DFT results

Crystal  Symmetry  Functional  MLIP-relaxed volume (no DFT relaxation) [Å3/atom]  MLIP formation energy (MLIP-relaxed structure, no DFT relaxation) [eV/atom]  Machine-learned force field energy above the hull of competing phases (MLFF-optimised geometry, not optimised by DFT) [meV per atom]
Ti₂CsSbO₆  R3  a learned potential, on a structure that the potential relaxed and DFT didn't  17.16  -2.638  40